With r2SCAN+U, we obtain for Rb2UBr6 [Fm-3m] an occupied Br 4p band center relative to the valence band maximum of -2.03 eV.